Computed values

At the r2SCAN+rVV10 level, chalcopyrite zinc tin phosphide (I-42d, No. 122) (face: (0 0 1)) shows a γ_(001) for the most stable termination of 0.89 J/m^2.